First-principles data

1. C10H4N4S4 (P21/c, monoclinic), at a pressure of 6 GPa: HSE06+D3 longest C bond length in the first coordination shell 1.429 Å, volumetric strain -22.01 %